According to PET-OMat-S (machine-learned potential), Pb3HgTe4 (C2/c) (P1 order with 42% unlike pairs) has a VRH shear modulus G of 12.72 GPa, a Hill Young's modulus EH of 32.05 GPa, a max. Γ phonon freq. (computed cell) of 127.7 cm⁻¹, an E − E(C2/m ordering) of 1.568 meV per atom, a νH of 0.260 and a longitudinal wave speed cL in a polycrystal of 2.237 km s⁻¹.

According to SevenNet-l3i5 (machine-learned potential), Cu4IrNiAl6 (#99) has a VRH shear modulus G of 22.69 GPa, a Hill Young's modulus EH of 63.75 GPa, an elastic stiffness c11 of 148.9 GPa, an elastic stiffness c12 of 118.5 GPa, an elastic stiffness c13 of 116.1 GPa and an elastic stiffness c33 of 107.9 GPa.

According to SevenNet-l3i5 (machine-learned potential), Na2BeSnP2 (#156) (in the Na2BeGeP2 lattice) has a VRH shear modulus G of 23.99 GPa, a Hill Young's modulus EH of 63.85 GPa, an elastic stiffness c11 of 140.5 GPa, an elastic stiffness c12 of 69.25 GPa, an elastic stiffness c13 of 30.50 GPa and an elastic stiffness c33 of 73.07 GPa.

According to SevenNet-0 (machine-learned potential), MgGeIn2Ga2O8 (#8) (remark: doubtful: it relaxed to a cell whose proportions differ from the given one's by over 8%) has a VRH shear modulus G of 35.28 GPa, a Hill Young's modulus EH of 96.10 GPa, a νH of 0.362, a longitudinal wave speed cL in a polycrystal of 5.401 km s⁻¹, a polycrystalline shear wave velocity of 2.512 km s⁻¹ and a Debye temperature from elastic wave velocities of 361.9 K.